gas-phase dissociative ionization e⁻ + RuCpMe(CO)2 → RuCp(CO)2⁺ + CH3 + 2 e⁻ / ωB97M-V//ωB97X-D3(BJ) (remark: not checked against measurements) / thermochemical threshold energy at 0 K 9.11 eV
gas-phase dissociative ionization e⁻ + Ga(CH2tBu)Cl2 → Ga(CH2tBu)Cl + Cl⁺ + 2 e⁻ / ωB97M-V//ωB97X-D3(BJ) (remark: not checked against measurements) / thermochemical threshold energy at 0 K 17.36 eV
gas-phase dissociative electron attachment e⁻ + SiMe3(NH2) → SiMe2(NH2)⁻ + CH3 / PBE0-D3(BJ)//ωB97X-D3(BJ) (remark: not checked against measurements) / thermochemical threshold energy at 0 K 3.11 eV
the gas-phase dissociative electron attachment e⁻ + InH(OEt) → In(OEt)⁻ + H / PBE0-D3(BJ)//ωB97X-D3(BJ) (remark: not checked against measurements) / thermochemical threshold energy at 0 K 0.63 eV
gas-phase ion-pair formation e⁻ + AlCl2(StBu) → AlCl(StBu)⁺ (rearranged) + Cl⁻ + e⁻ / PBE0-D3(BJ)//ωB97X-D3(BJ) (remark: not checked against measurements) / thermochemical threshold energy at 0 K 7.99 eV
electron-induced dipolar dissociation of gaseous AlOF2 into F⁻ and AlOF⁺ / CCSD(T)//ωB97X-D3(BJ) (remark: not checked against measurements) / thermochemical threshold energy at 0 K 11.94 eV
gas-phase ion-pair formation e⁻ + VMe3 → VMe2⁺ (rearranged) + CH3⁻ + e⁻ / PBE0-D3(BJ)//ωB97X-D3(BJ) (remark: not checked against measurements) / thermochemical threshold energy at 0 K 8.74 eV
gas-phase dissociative ionization e⁻ + GeH2(PMe3) → GeH2 + PMe3⁺ + 2 e⁻ / ωB97M-V//ωB97X-D3(BJ) (remark: not checked against measurements) / thermochemical threshold energy at 0 K 9.16 eV
gas-phase dissociative electron attachment e⁻ + Nb(NtBu)(NEt2) → Nb(NEt2) + NtBu⁻ / ωB97M-V//ωB97X-D3(BJ) (remark: not checked against measurements; a ground state's spin is unsure) / thermochemical threshold energy at 0 K 4.78 eV
gas-phase dissociative electron attachment e⁻ + SiF3(hfac) → SiF2(hfac)⁻ + F, hfac: hexafluoroacetylacetonato / ωB97M-V//ωB97X-D3(BJ) (remark: not checked against measurements) / thermochemical threshold energy at 0 K 2.23 eV
gas-phase dissociative electron attachment e⁻ + RuCp(CO) → Ru(CO) + Cp⁻ / B2GP-PLYP-D3(BJ)//ωB97X-D3(BJ) (remark: not checked against measurements) / thermochemical threshold energy at 0 K 1.90 eV
the gas-phase dissociative electron attachment e⁻ + B(CF3)Cl2 → BCl2⁻ + CF3 / PBE0-D3(BJ)//ωB97X-D3(BJ) (remark: not checked against measurements) / thermochemical threshold energy at 0 K 2.92 eV
gas-phase ion-pair formation e⁻ + ScCl3(NCMe) → ScCl3⁻ + MeCN⁺ + e⁻, NCMe: acetonitrile / ωB97M-V//ωB97X-D3(BJ) (remark: not checked against measurements) / thermochemical threshold energy at 0 K 11.31 eV
gas-phase dissociative electron attachment e⁻ + SiMe3I → SiMe2I⁻ + CH3 / ωB97M-V//ωB97X-D3(BJ) (remark: not checked against measurements) / thermochemical threshold energy at 0 K 2.05 eV
the gas-phase ion-pair formation e⁻ + RuCl3Br → RuCl2Br⁺ + Cl⁻ + e⁻ / r²SCAN-D4//ωB97X-D3(BJ) (remark: not checked against measurements; a ground state's spin is unsure) / thermochemical threshold energy at 0 K 8.15 eV
gas-phase electron-impact dissociative ionization AlCl2(OSiH3) + e⁻ → SiH3O⁺ (rearranged) + AlCl2 + 2e⁻ / PBE0-D3(BJ)//ωB97X-D3(BJ) (remark: not checked against measurements) / thermochemical threshold energy at 0 K 11.70 eV
gas-phase ion-pair formation e⁻ + BMeBr2 → BMeBr⁺ + Br⁻ + e⁻ / PBE0-D3(BJ)//ωB97X-D3(BJ) (remark: not checked against measurements) / thermochemical threshold energy at 0 K 7.78 eV
gas-phase electron-impact dissociative ionization AsHF + e⁻ → H⁺ + AsF + 2e⁻ / CCSD(T)//ωB97X-D3(BJ) (remark: not checked against measurements) / thermochemical threshold energy at 0 K 16.36 eV
gas-phase dissociative electron attachment e⁻ + TiCl4(NCMe) → TiCl3(NCMe)⁻ + Cl, NCMe: acetonitrile / r²SCAN-D4//ωB97X-D3(BJ) (remark: not checked against measurements) / thermochemical threshold energy at 0 K 1.91 eV
gas-phase ion-pair formation e⁻ + SiCp → Si⁺ + Cp⁻ + e⁻ / r²SCAN-D4//ωB97X-D3(BJ) (remark: not checked against measurements) / thermochemical threshold energy at 0 K 9.66 eV
gas-phase dissociative ionization e⁻ + Mg(SMe)2 → Mg(SMe) + SMe⁺ + 2 e⁻ / r²SCAN-D4//ωB97X-D3(BJ) (remark: not checked against measurements) / thermochemical threshold energy at 0 K 12.12 eV
the gas-phase dissociative electron attachment e⁻ + TaCl4(OH) → TaCl4 + OH⁻ / r²SCAN-D4//ωB97X-D3(BJ) (remark: not checked against measurements) / thermochemical threshold energy at 0 K 2.80 eV
gas-phase dissociative electron attachment e⁻ + InMe2(NEt2) → InMe2⁻ + NEt2 / B2GP-PLYP-D3(BJ)//ωB97X-D3(BJ) (remark: not checked against measurements) / thermochemical threshold energy at 0 K 1.48 eV
gas-phase dissociative ionization e⁻ + MoCl3(NEtMe) → MoCl3⁺ + NEtMe + 2 e⁻ / r²SCAN-D4//ωB97X-D3(BJ) (remark: not checked against measurements) / thermochemical threshold energy at 0 K 11.65 eV
gas-phase dissociative electron attachment e⁻ + TaO(OMe)2 → Ta(OMe)2 + O⁻ / ωB97M-V//ωB97X-D3(BJ) (remark: not checked against measurements; a ground state's spin is unsure) / thermochemical threshold energy at 0 K 6.06 eV
gas-phase dissociative ionization e⁻ + GaMe(NCO) → Ga(NCO)⁺ + CH3 + 2 e⁻ / B2GP-PLYP-D3(BJ)//ωB97X-D3(BJ) (remark: not checked against measurements) / thermochemical threshold energy at 0 K 10.67 eV
gas-phase dissociative electron attachment e⁻ + AlH(NMe2)2 → AlH(NMe2) + NMe2⁻ / PBE0-D3(BJ)//ωB97X-D3(BJ) (remark: not checked against measurements) / thermochemical threshold energy at 0 K 3.28 eV
gas-phase DI process e⁻ + TiF(NH3) → 2e⁻ + TiF⁺ + NH3 / ωB97M-V//ωB97X-D3(BJ) (remark: not checked against measurements; a ground state's spin is unsure) / thermochemical threshold energy at 0 K 7.69 eV
gas-phase dissociative electron attachment e⁻ + InH3(OMe2) → InH2(OMe2)⁻ (as loosely held pieces) + H / B2GP-PLYP-D3(BJ)//ωB97X-D3(BJ) (remark: not checked against measurements) / thermochemical threshold energy at 0 K 2.01 eV
the gas-phase dissociative ionization e⁻ + TiF4(PH3) → TiF3(PH3)⁺ + F + 2 e⁻ / ωB97M-V//ωB97X-D3(BJ) (remark: not checked against measurements) / thermochemical threshold energy at 0 K 12.80 eV
the gas-phase ion-pair formation e⁻ + Ge(SH)4 → Ge(SH)3⁺ + SH⁻ + e⁻ / B2GP-PLYP-D3(BJ)//ωB97X-D3(BJ) (remark: not checked against measurements) / thermochemical threshold energy at 0 K 7.85 eV
gas-phase dissociative ionization e⁻ + SiH(NEt2)2 → SiH(NEt2)⁺ + NEt2 + 2 e⁻ / r²SCAN-D4//ωB97X-D3(BJ) (remark: not checked against measurements) / thermochemical threshold energy at 0 K 9.73 eV